First-principles data

DD-PBE0 run on interstitial H in amorphous In-Ga-Zn oxide (In:Ga:Zn = 5:1:3) (remark: a learned potential made the glass; the activation energy is too high, to judge by measurements) finished: spread (σ) between samples of the long-range migration energy barrier from the most stable site, charge +1 = 0.15 eV
r2SCAN+rVV10 run on clean (110) surface of tungsten, methoxytrimethylsilane adsorbed, 1.13 nm² of surface per supercell finished: shortest adsorbate–surface O–W distance (O of the adsorbate, W of the surface) = 2.30 Å, maximum relative elongation of the molecule's Si–O bonds on adsorption = 4 %, net charge of the adsorbed molecule by Bader charge analysis = -0.08 e
DFT (r2SCAN) run on InGaZnO4 quenched into the amorphous state at 270 K ps⁻¹, Zn atom (with a share of the trapped electrons; neighbours O at 1.91, 1.94 and 2.07 Å; nearest metal In at 2.66 Å; 1.99 Å from the defect) at an O vacancy holding one H (charge -1; as H on metal; the missing O was bonded to 1 In and 3 Zn; nearest metals In at 1.6 Å, In at 1.8 Å, Zn at 2.0 Å, Zn at 3.6 Å and In at 3.9 Å) (remark: not checked against measurements; a learned potential made the glass; metals trap two of the electrons, and in HSE06 such forms are almost never as stable as charge +1; includes a lasting rearrangement of the glass; without the cell's charged background, about 0.2 eV higher per unit of positive charge; with the core hole its sign may differ) finished: Zn 1s binding energy shift without final-state effects, relative to the Zn average in the defect-free film = 1.14 eV, Zn 1s binding energy shift in the initial-state approximation, relative to the same atom without the defect = 1.14 eV
PBE0-D3(BJ)//ωB97X-D3(BJ) run on gas-phase dissociative electron attachment e⁻ + Ta(NtBu)(NEtMe) → Ta(NtBu)⁻ + NEtMe (remark: not checked against measurements) finished: Eth (thermochemical, 0 K) = 3.13 eV
LAK on r2SCAN geometries run on a-In–Ga–Zn–O with cation ratio In:Ga:Zn = 2:3:1, In atom (bonded to 5 O; to 4 O without the defect; 2.53 Å from the defect) at interstitial H (charge -1; as a hydroxyl; nearest metals Zn at 2.4 Å, In at 2.5 Å, In at 2.5 Å, In at 2.6 Å and In at 2.9 Å) (remark: such values missed their lab check, which had only other elements; a learned potential made the glass; metals trap two of the electrons, and in HSE06 such forms are almost never as stable as charge +1; includes a lasting rearrangement of the glass) finished: ¹¹⁵In quadrupolar coupling constant C_Q = 249 MHz
ωB97X-D3(BJ) run on gaseous ZnMe(StBu)⁺, doublet, cation of: (tert-butanethiolato)(methyl)zinc finished: center–ligand internuclear distance R(Zn–C) = 1.920 Å, d(Zn–S) = 2.299 Å, C–Zn–S interatomic angle = 179 deg
r2SCAN+rVV10 run on pristine molybdenum (110) substrate, surface Mo atom (bonded to 10 Mo, and to Cl of the adsorbate; level with the adsorbate-free surface's top heavy atom; one of 4 alike) beside reacted HfCp2Cl2 (split into C10H9ClHf (on Mo), H (on Mo) and Cl (on Mo)), at a coverage of 0.89/nm² (remark: other products may be lower) finished: shortest Mo–Mo bond length = 2.66 Å, largest bond length d(Mo–Mo) = 3.14 Å, surface–adsorbate Mo–Cl bond length = 2.77 Å
DFT (r2SCAN) run on Nb-doped ZnO (P63mc, 2.78% of Zn sites substituted, 1.2×10²¹ cm⁻³), periodic array of neutral dopants, at the undoped r2SCAN lattice, site symmetry m, no spin-orbit coupling (remark: not checked against measurements; another form is close in energy, and other methods may prefer it; dopant states pin the Fermi level, so the carrier count is an estimate) finished: total magnetic moment per dopant = 1.74 Bohr magnetons, μ(Nb) = 1.30 Bohr magnetons, magnetic moment on the atoms neighboring Nb = 0.08 Bohr magnetons